Calculated properties

DFT (LDA) predicts that CrN (I4/mmm, tetragonal) (biaxial ε_∥ = +1.2%, (001) plane) (remark: doubtful: the average over energy may be far from the value at the Fermi level itself, and can even change the other way) has a density of states within about 0.4 eV of the Fermi level of 0.783 states/eV per atom.